{"formula": "Ge1 H2 K3 N1 O3", "sg": "P-1, triclinic", "case": "(001) facet, outermost layer K, subsurface K and O, from the bulk band edges", "xc": "HSE06 hybrid DFT", "ionization potential [eV]": 3.87}
{"formula": "beta-stannous fluoride", "case": "(001) facet, outermost layer F, subsurface Sn, from the bulk band edges", "xc": "r2SCAN meta-GGA", "electron affinity (EA) [eV]": 2.28}
{"formula": "Ni4 P16 V1", "sg": "C2/c, monoclinic", "case": "(10-1) facet, outermost layer P, subsurface Ni and 3 P", "xc": "r2SCAN meta-GGA", "out-of-plane displacement of outer phosphorus atoms (positive away from the slab centre) [angstrom]": -0.17}
{"formula": "barium antimonate", "sg": "P-31m, trigonal", "case": "Ba_i, at the defect's most favorable μ limit", "xc": "r²SCAN with HSE06 band edges", "remark": "further charges may be stable", "defect formation energy of the +2 charge state for E_F at the valence band edge [eV]": -4.07}
{"formula": "GaAlN2", "sg": "P3m1", "case": "N migration by the vacancy mechanism, charge: -3, path: the easiest that leads in all three directions", "xc": "r²SCAN on a learned potential's paths", "3D migration barrier [eV]": 3.59}
{"formula": "Fe2 Si2 U1", "sg": "I4/mmm, tetragonal", "case": "(001) facet, outermost layer half a plane of U, subsurface Si", "xc": "r2SCAN meta-GGA", "out-of-plane displacement of outer uranium atoms (positive away from the slab centre) [angstrom]": -0.62}
{"formula": "O14 P4 Sn3", "sg": "P-1, triclinic", "xc": "r²SCAN+rVV10", "minimum P–O interatomic distance [angstrom]": 1.49, "minimum Sn–O interatomic distance [angstrom]": 2.00}
{"formula": "Hf3GeO8", "sg": "P-43m", "case": "Al on Hf's site", "xc": "HSE06 hybrid DFT", "(+1/−1) defect level above the top of the valence band [eV]": 1.35, "(+1/−1) defect level below the bottom of the conduction band [eV]": 4.75}
{"formula": "ilmenite-type ZnTiO3", "sg": "R-3", "case": "Ti on Zn's site", "xc": "r²SCAN with HSE06 band edges", "remark": "further charges may be stable", "(+2/+1) defect level above the top of the valence band [eV]": 3.56, "(+2/+1) defect level below the bottom of the conduction band [eV]": 1.21, "(+1/0) defect level above the top of the valence band [eV]": 3.94, "(+1/0) defect level below the bottom of the conduction band [eV]": 0.83}
{"formula": "Sr2LaGaO5", "sg": "Fmmm", "case": "Li on Sr's site, site 8g at 0.17 0 0", "xc": "r²SCAN with HSE06 band edges", "unpaired electron number in the q = +1 state": 0.00, "unpaired electron number in the q = 0 state": 1, "unpaired electron number in the q = -1 state": 0.00}
{"formula": "F5 K2 Ti1", "sg": "Pnma, orthorhombic", "case": "(101) facet, outermost layer 2 K, subsurface KF2, from the bulk band edges", "xc": "HSE06 hybrid DFT", "electron affinity (EA) [eV]": 0.28}
{"formula": "N6 Sc5 Ta1", "sg": "C2/m, monoclinic", "xc": "r2SCAN meta-GGA", "DOS at E_F with SOC [per eV per atom]": 0.19, "SOC-corrected cohesive energy [eV per atom]": 6.77}
{"formula": "Be0.25Mn0.75Se", "sg": "F-43m", "case": "random alloy", "xc": "r2SCAN meta-GGA", "formation enthalpy [eV per atom]": -0.91}
{"formula": "Ti0.25Hf0.75B2", "sg": "P6/mmm", "case": "random alloy", "xc": "r2SCAN meta-GGA", "average volume per atom [Å3/atom]": 9.6}
{"formula": "hafnon (hafnium silicate)", "case": "V_Si-Ti_Hf", "xc": "HSE06 hybrid DFT", "remark": "Ti_Hf–v_Si(-4) may not be converged; the host may rearrange around Ti_Hf–v_Si(-5); Ti_Hf–v_Si(-5) may not be converged; Ti_Hf–v_Si can rearrange into a lower defect", "(−4/−5) defect level above the top of the valence band [eV]": 5.87, "(−4/−5) defect level below the bottom of the conduction band [eV]": 1.37}
{"formula": "strontium indium sulfide", "sg": "Fddd, orthorhombic", "case": "La_Sr, Wyckoff site 8a, (x, y, z) = (0.12, 0.12, 0.12), atomic chemical potentials minimizing the defect formation energy", "xc": "r²SCAN+rVV10 with HSE06 band edges", "remark": "further charges may be stable", "formation energy for E_F in the middle of the band gap [eV]": -0.22}
{"formula": "Mg1 P1 Pt5", "sg": "P4/mmm, tetragonal", "case": "V_Mg^{0}, magnesium chemical potential at its upper limit", "xc": "r2SCAN meta-GGA", "ΔE_f [eV]": 3.93}
{"formula": "rhombohedral lithium niobate", "sg": "R3c, rhombohedral", "case": "Co_Li", "xc": "HSE06 hybrid DFT", "remark": "further charges may be stable", "zero-phonon transition energy for electron capture by the q = +3 defect [eV]": 4.11, "reorganisation energy λ for electron capture by a centre of charge +3 [eV]": 0.76, "average phonon energy for electron capture in charge state +3 [meV]": 78, "S (Huang–Rhys, lower bound) for e⁻ capture at q = +3": 9.7, "classical energy barrier to non-radiative electron capture by the defect in charge state +3 [eV]": 3.67, "peak emission energy E_em for electron capture at charge +3 (if radiative) [eV]": 3.35}
{"formula": "UO2(IO3)2", "sg": "P21/c", "case": "(010) surface, ending in O over I, from the bulk band edges", "xc": "r2SCAN meta-GGA", "ionization potential [eV]": 8.04}
{"formula": "Al2O3", "sg": "R-3c", "case": "Cl migration by the vacancy mechanism, corundum, on O's site, paired with a vacancy of O, charge +1", "xc": "HSE06 hybrid DFT", "remark": "At the highest saddle the closed shell isn't the lowest electronic state", "migration energy in the (0 0 1) plane [eV]": 5.04, "energy of the highest saddle point for an impurity jump [eV]": 4.74}
{"formula": "polar orthorhombic hafnium oxide", "case": "interstitial La diffusion, q=+3", "xc": "r2SCAN meta-GGA", "remark": "In r2SCAN a form with the displaced host atom further from the guest, or the host further rearranged, lies up to 0.3 eV below the lowest compact form; The r2SCAN search in 96 sites also met a path whose top is at only about 2.9 eV; this method missed its lab check", "barrier height for migration in the [0 0 1] direction [eV]": 3.14}
{"formula": "B4 Ca2 Rh5", "sg": "Fmmm, orthorhombic", "case": "(010) facet, outermost layer half a plane of Ca2Rh, subsurface 2 B", "xc": "r2SCAN meta-GGA", "azimuthally averaged tensile surface stress [N/m]": 0.3}
{"formula": "Ag5 Au1 Y6", "sg": "Cmmm, orthorhombic", "case": "(001) facet, outermost layer 3 Y, subsurface 3 Ag", "xc": "r2SCAN meta-GGA", "work function Φ [eV]": 3.27}
{"formula": "Be2 Ge1 P4 Si1", "sg": "I-4, tetragonal", "case": "Si_Ge, at the defect's most favorable μ limit", "xc": "r²SCAN with HSE06 band edges", "defect formation energy of the 0 charge state for E_F at the valence band edge [eV]": -0.02}
{"formula": "strontium zinc oxide", "sg": "Pnma, orthorhombic", "case": "H_i, at the defect's most favorable μ limit", "xc": "r²SCAN with HSE06 band edges", "defect formation energy of the +1 charge state for E_F at the valence band edge [eV]": -1.40, "defect formation energy of the -1 charge state for E_F at the valence band edge [eV]": 5.28}
{"formula": "Ba3 Ca1 Sn2", "sg": "Ibam, orthorhombic", "case": "V_Ca^{0}, calcium chemical potential at its upper limit", "xc": "r2SCAN meta-GGA", "ΔE_f [eV]": 1.99}
{"formula": "Fe2 Nd1 Si2", "sg": "I4/mmm, tetragonal", "case": "(103) facet, outermost layer Fe, subsurface Si", "xc": "r2SCAN meta-GGA", "remark": "4f moments left out", "sphere-integrated magnetisation of the outermost iron atoms [μ_B]": 2.60}
{"formula": "Ni3Sn-type MoRh3", "case": "(0001) facet, outermost layer MoRh3, subsurface MoRh3", "xc": "r2SCAN meta-GGA", "azimuthally averaged tensile surface stress [N/m]": 3.5}
{"formula": "chalcopyrite copper gallium diselenide", "case": "V_Se", "xc": "DD-RSH-CAM", "0–0 transition energy for hole capture starting from charge state -1 [eV]": 1.62, "Franck–Condon relaxation energy on hole trapping by the -1 charge state [eV]": 0.65, "peak photon energy emitted if hole capture by the -1 charge state is radiative [eV]": 0.97, "emission bandwidth at 300 K for hole capture by a center of charge -1 [eV]": 0.44}
{"formula": "silver cobalt oxide", "sg": "P63/mmc, hexagonal", "case": "Ag_i, at the defect's most favorable μ limit", "xc": "r²SCAN with HSE06 band edges", "remark": "further charges may be stable", "formation energy for E_F in the middle of the band gap [eV]": 5.53}
{"formula": "Rb2Cu(H2P2O7)2·2H2O", "sg": "P-1, triclinic", "case": "V_H^{0}, H-rich chemical potentials, position 2i, (x, y, z) = (0.25, 0.46, 0.03)", "xc": "r2SCAN meta-GGA", "unrelaxed E_form [eV]": 2.85, "net moment change [μ_B]": 1}
{"formula": "zinc oxide", "case": "Na_Zn-Cl_O", "xc": "HSE06 hybrid DFT", "remark": "a level of Na_Zn may be missing", "association energy for (Cl_O-Na_Zn)^{0} formed from Cl_O^{+1} + Na_Zn^{-1} (isolated defects minus complex) [eV]": 0.68}